We ran OFR2 on Ti<sub>3</sub>VO<sub>6</sub> (space group R3) (remark: doubtful: it includes the strain energy of another functional's geometry) and found that its mixing energy relative to V<sub>2</sub>O<sub>3</sub> and Ti<sub>2</sub>O<sub>3</sub> in the R-3c structure is -29.28 meV/atom.